First-principles data

## cubic perovskite BaMoO$_3$, Mo-site Ge, 14.3% Ge-doped
WC results
D(E) averaged from about 0.4 eV below to about 0.4 eV above E$_F$: 0.336 states/eV per atom